| Compound | Space group | Case | Theory | Remark | Result |
|---|---|---|---|---|---|
| AlSCl | P21/m | Hg_Al center, site fraction 1/8 | PBEsol+SOC | - | net spin magnetic moment per cell 0.975 Bohr magnetons; maximum spin magnetic moment on a single atom 0.354 Bohr magnetons; maximum absolute local orbital moment 0.013 Bohr magnetons |
| (110) CuPt2Co2 surface | Imm2 | film 6.4 angstroms in thickness | HSE06 hybrid DFT | doubtful: it includes the strain energy of another functional's geometry | surface formation energy 1.38 J m⁻² |
| Co7Ti4Ge6 | Im-3m | Si_Ge center, site fraction 1/12 | r2SCAN+rVV10 | - | N(E) within ~0.4 eV of E_F 0.729 states/eV per atom |
| Co3Ti2Si | P63/mmc | Zr_Ti center, site fraction 1/12 | r2SCAN+rVV10 | doubtful: it includes the strain energy of another functional's geometry | substitutional energy 0.13 eV |
| MgSc2Sn | P4/mmm | - | HSE12s | - | N(E) within ~0.4 eV of E_F 0.778 states/eV per atom |
| copper gallium ditelluride | P3m1 | - | PET-OMat-S (machine-learned potential) | - | atomic volume 28.4 Å^3/atom |
| (001) lithium cadmium borate surface | P-1 | film 11.0 angstroms in thickness | HISS+SOC | - | E_vac − E_VBM 7.53 eV |
| Ga2MnTiY2B | Cm | - | MACE-MPA-0 (machine-learned potential) | - | speed of sound (shear waves, polycrystal) 2.383 km/s; θ_D from the mean sound velocity 297.5 K |